Simulation summary

Q: What does r2SCAN+rVV10 give for the etch step (*N)SiF3 + CH3F(g) → *N(CH3) + SiF4(g) (CH3F breaking the last Si-N back bond; once the site has reacted with 2 HF) on a-Si3N4 slab carrying 4.3 F and 4.3 NH per nm² of surface (at the Si that starts bonded to F at 1.57, F at 1.58, F at 1.58 and N at 1.67 Å, whose 1.67 Å bond breaks, 1.16 nm² cell) (remark: its edge-sharing tetrahedra may be unusually reactive; one patch of a glass that a learned potential made; one site of one small amorphous model; the surface is metastable, as it has a lower form)?
A: The d(N–C) of the new bond in the product is 1.46 angstrom.